Simulation summary

Ti2N (space group P42/mnm), dissolved Sb, rich limits set by the pure elements or spontaneous vacancies, ignoring other compounds by PBEsol on r²SCAN geometries (remark: not checked against measurements) → equilibrium activation energy of diffusion as an interstitial, from its most stable site (Ti-rich) 2.12 eV, equilibrium activation energy of diffusion as an interstitial, from its most stable site (N-rich) 4.33 eV
cubic yttrium oxide (space group Ia-3), Sn replacing Y, charge -2, spin 1/2, on the Y site with 6 O at a mean 2.28 Å, about C3 symmetry, nucleus: O with 4 Y at 2.25 to 2.29 Å, 3.83 Å from the atom with the most spin, mean of 3 alike by HSE06 (remark: this charge is never the stable one) → principal ¹⁷O hyperfine value (smallest in size) -8.21 MHz, principal ¹⁷O hyperfine value (middle in size) -8.44 MHz, principal ¹⁷O hyperfine value (largest in size) -16.2 MHz, core-polarization part of the isotropic ¹⁷O hyperfine coupling 1.79 MHz
amorphous indium-gallium oxide (1:5 In:Ga), O atom (bonded to 3 Ga; 3.22 Å from the defect) at an O vacancy (charge +2; the missing O was bonded to 1 In and 2 Ga; nearest metals Ga at 2.4 Å, Ga at 2.6 Å, In at 2.6 Å, In at 3.0 Å and Ga at 3.1 Å) by HSE06 on r²SCAN geometries (remark: such values missed their lab check; a learned potential made the glass; includes a lasting rearrangement of the glass) → quadrupole coupling C_Q of ¹⁷O 5.70 MHz
gaseous Li(Me-amd), name: (N,N'-dimethylacetamidinato)lithium by binary-encounter-Bethe (BEB) theory on Hartree-Fock orbitals with an ωB97M-V threshold (remark: this method missed its lab check) → peak total electron-impact ionization cross section 16.7 Å²